First-principles data

formula  case  method  remark  result
wurtzite GaN alloyed with Ca and Hf at 12.5% and 12.5% of the cation sites, respectively  zero pressure, one Ga₃₆Ca₆Hf₆N₄₈ SQS  HSE  not checked against measurements  a-axis lattice constant 3.319 angstrom; cell length c 5.258 angstrom
CH₃C(C)CC(CH₃)CHO(a) → CH₃C(C)CC(CH₃)CO(a) + H(a) on the Ru(101̄1) facet  -  RPBE//rev-vdW-DF2  not checked against measurements  reaction energy relative to isolated adsorbed species, without coadsorbate interactions -0.51 eV
reaction RhCl(PF3)2(g) + 1/2 H2O(g) → Rh(s) + 2 PF3(g) + 1/4 O2(g) + HCl(g)  -  CCSD(T) with measured sublimation enthalpies  -  Δ_rH(298 K) 0.96 eV
α-cristobalite SiO₂ (101) with silanol number α_OH = 4.9 nm⁻² (single silanols)  N atom (in C7H15N2, which has no bond to the surface; bonded to H and 2 C; donating an H bond to O; one of 2 alike) of reacted N,N'-dimethyl-2,4-pentanediimine (enamine) (turned into C7H15N2 (with H from the slab, with no bond to the surface)), 0.61 nm⁻² coverage  r2SCAN ΔSCF on r2SCAN+rVV10 geometries  its lab check passed, but had no case like this; other products may be lower  N 1s binding energy (referenced to the vacuum level of the adsorbate-free surface, calibrated to one measured line) 405.17 eV
Al2O3 on cation-terminated In0.5Ga0.5As(001)  O atom (bonded to 1 Al at 1.78 Å, 1 Ga at 1.86 Å and 1 In at 2.14 Å; 0.3 Å into the In0.5Ga0.5As from the interface) in a stack  r2SCAN ΔSCF on HSE06 geometries  atoms' shifts narrowly missed their lab check; one small model of the interface; the alloy is an ordered stand-in; includes this model's interface dipole  O 1s core-level shift with respect to the mean binding energy in the a-Al₂O₃ interior -1.28 eV
an isolated pair of neutral Ti and Zr atoms  lowest electronic state found, spin-unrestricted  scalar-relativistic PBE0  unlike r2SCAN's  number of spin-up minus spin-down electrons with the atoms 1.2 Å apart 2; number of spin-up minus spin-down electrons with the atoms 1.3 Å apart 2; number of spin-up minus spin-down electrons with the atoms 1.4 Å apart 2; number of spin-up minus spin-down electrons with the atoms 1.5 Å apart 2; number of spin-up minus spin-down electrons with the atoms 1.6 Å apart 2
single K atom on freestanding 1H-phase TaS₂ monolayer with two S vacancies on opposite faces at nearest sites  at the site where it adsorbs  rev-vdW-DF2  -  Bader effective charge of K, positive for electron loss 0.87 e; Hirshfeld spin moment of K 0.00 Bohr magnetons; N↑ − N↓ 0 Bohr magnetons; shortest K-Ta distance 3.78 angstrom
first intermediate species in the splitting of the Si–O linkage of Si(OH)₃–OSi(OH)₃ (a molecular cluster model of SiO₂) by HF attack in water  3 further explicit waters, etchant at 1 mol/L, associative path; at this point: adduct  ωB97M-V/SMD//B3LYP-D4  -  Wiberg bond index of the Si–O bond to the leaving group 0.55; IAO partial charge of the central Si 1.92 e; IAO partial charge of the leaving oxygen atom -1.05 e; Si-F WBO (newly formed bond) 0.48
gas-phase dissociation SnMe2(OH)2 → SnMe(OH)2 + CH3  -  PBE0-D3(BJ)//ωB97X-D3(BJ)  not checked against measurements  ΔE_diss(0 K) 2.79 eV
3C-silicon carbide  Fᵢ defect, dopant-favourable growth limit, μ_F − μ_F(elemental) = -4.09 eV  r2SCAN with HSE06 band edges  a lower state may be missing; not checked against measurements  formation energy (charge +1, Fermi level at VBM) 4.91 eV; formation energy (charge -1, Fermi level at VBM) 7.21 eV; formation energy for E_F in the middle of the band gap 6.02 eV
gas-phase dissociative electron attachment e⁻ + CH2NHMe → NHMe + CH2⁻  parent molecule: methylaminomethyl radical  PBE0-D3(BJ)//ωB97X-D3(BJ)  not checked against measurements  E_th (thermochemical, 0 K) 3.68 eV
uncovered (111) face of copper  surface Cu atom (bonded to 9 Cu, and to P of the adsorbate; 0.1 Å above the adsorbate-free surface's top heavy atom) beside intact adsorbed PCl3, 1.14 nm⁻² coverage  r2SCAN on r2SCAN+rVV10 geometries  at best metastable, as a reacted form is lower  net Bader charge of the copper atom in the ground state -0.02 e; Bader atomic charge q(Cu) in the core-hole final state, hole charge counted 0.47 e